Calculations on CaTiS3 (space group Pm-3m) with PBEsol yield a lowest optical phonon at the zone centre (negative if imaginary) of -105.0 cm⁻¹, a reflectance at 589 nm of 58.81 %, a refractive index at 589 nm of 3.277, an extinction coefficient at 589 nm of 3.678, a refractive index at 193 nm of 1.470 and an extinction coefficient at 193 nm of 1.073.